Simulation summary

At the at 1550 nm, r²SCAN carried to HSE06's gap by Miller's rule level, Bi2MoO6 (Pca21) (wavelength: 1550) shows a maximum phase-matched effective nonlinear coefficient at 1550 nm of 3.83 pm/V, a phase-matched second-harmonic figure of merit d_eff²/n³ at a fundamental wavelength of 1550 nm of 1.18 pm²/V², a Kurtz–Perry effective NLO coefficient dKP at a fundamental wavelength of 1550 nm of 5.45 pm/V and a largest second-harmonic d coefficient for all-parallel polarisations at a fundamental wavelength of 1550 nm of 6.72 pm/V.